Simulation summary

Compound; Symmetry; System; Method; Remark; Result
CrAg3S4; P-43m; -; MACE-MPA-0 (machine-learned potential); -; "longitudinal sound speed in the polycrystalline material 2.614 km s⁻¹; aggregate shear-wave velocity VS 1.223 km s⁻¹; Debye temperature (elastic) 132.0 K"
SnNb3C; #63; +2% equibiaxial strain in (100); PET-OMat-S (machine-learned potential); -; atomic volume 16.8 Å3/atom
NiZr3O; #63; -3% (001) biaxial strain, out-of-plane dimension fixed; DFT-PBEsol; -; theoretical band gap 0.00 eV
Al3Cr4Ta; #123; -; DFT-PBEsol; -; "elastic tensor component C13 94.68 GPa; elastic tensor component C33 227.0 GPa; elastic tensor component C44 116.6 GPa; largest atomic spin magnetic moment 2.526 μB; VRH Poisson's ratio 0.235; longitudinal sound speed in the polycrystalline material 6.279 km s⁻¹"
platinum ditelluride (PtTe2); #186; -; hybrid DFT (HSE06); -; mean density of states in a window of roughly ±0.2 eV centred on EF 0.224 states/eV per atom
Ni2Co2Ti3ZrGe4; #6; -; SOGGA11; -; mean density of states in a window of roughly ±0.4 eV centred on EF 0.755 states/eV per atom
Al5Ti4Cu; #123; -; hybrid DFT (HSE06); -; "elastic tensor component C33 182.0 GPa; elastic tensor component C44 121.0 GPa; VRH Poisson's ratio 0.221; longitudinal sound speed in the polycrystalline material 7.475 km s⁻¹; aggregate shear-wave velocity VS 4.476 km s⁻¹; Debye temperature (elastic) 591.7 K"
Zn3Li4; #139; -; LDA (VWN); -; mean density of states in a window of roughly ±0.2 eV centred on EF 0.348 states/eV per atom
Pd3Pt4Cr; #139; -; DFT-PBEsol; -; "ρ 16.52 g/cm³; ⟨dNN⟩ 2.701 Å; a 3.867 Å; c lattice constant 15.48 Å; mean bond length between the Cr site and its 12 nearest neighbours 2.705 Å"
ReFe2Si3; Cmmm; -; PET-OMat-S (machine-learned potential); -; "G_Hill 77.34 GPa; VRH Young's modulus 201.3 GPa; VRH Poisson's ratio 0.301; longitudinal sound speed in the polycrystalline material 6.070 km s⁻¹; aggregate shear-wave velocity VS 3.237 km s⁻¹; Debye temperature (elastic) 443.3 K"
NiLa4O8; #65; -; DD-r2SCANH; -; theoretical lowest direct bandgap 2.669 eV
Mn2CoNi9; P4/mmm; -; MEAM (force field); without LO-TO splitting; top zone-centre optical mode 318 1/cm
ordered Mg0.5Cd0.5B2; #51; -; r2SCAN-L; -; mean density of states in a window of roughly ±0.4 eV centred on EF 0.227 states/eV per atom
GaTlSSe; #186; +1.2% [11-20] uniaxial strain; HSE06+D3; -; atomic volume 26.3 Å3/atom
vacancy-ordered double perovskite Rb2SnCl6; Fm-3m; -; BLYP; doubtful; harmonic mean of the directional hole effective masses 2.068 m_0
AgCo7; #225; -; BEEF-vdW; -; atomic volume 12.0 Å3/atom